Simulation summary

Formula; System; Method; Remark; Change in the cell's dipole moment on adsorption (positive if its positive end points outward) [e Å]; Zero-point correction to the adsorption energy [eV]; Harmonic entropy of adsorption (250 °C, 1 bar) [J/(mol K)]
methylated amorphous SiO2 as a model for SiOCH, with 2.8 Si–CH3 nm⁻² and 1.4 OH nm⁻²; tetrakis(dimethylamido)hafnium adsorbed, simulation cell cross-section 1.45 nm²; r2SCAN+rVV10; "one patch of a glass that a learned potential made; the slab may have a lower form"; 0.34; 0.16; -275